r2SCAN predicts that hexagonal Rb3Fe2H9 (P63/mmc) has an electron DOS mass mde of 17 m_e, an effective density of states in the conduction band at 300 K of 1.8e+21 cm^-3, an E(next same-spin CB) − E(lowest CB) of 0.00 eV, a m*_DOS,h of 25 m_e, an effective valence band density of states (300 K) of 3.2e+21 cm^-3 and a ΔE to next VB (same spin) of 0.00 eV.
r2SCAN gives tetragonal SrMg2Cd4 (I4/mmm) a CIE 1976 lightness of 89, a redness (a*) of -1, a b* of 1 and a CIELAB chroma of 1.
r2SCAN+rVV10 predicts that trigonal La2Fe3 (P-3m1) has a La 5d PDOS per atom integrated over occupied states of 2.4, an occupied La 5d band centre relative to EF of -1.53 eV, a La 4f PDOS per atom integrated over occupied states of 0.1, an occupied La 4f band centre relative to EF of -1.33 eV, a Fe 3d PDOS per atom integrated over occupied states of 6.7 and an occupied Fe 3d band centre relative to EF of -2.43 eV.
r2SCAN predicts that monoclinic Y2CuAl2 (C2/m) has an avg. Bader charge (Y) of 1.54 e, an avg. Bader charge (Cu) of -1.86 e and an avg. Bader charge (Al) of -0.61 e.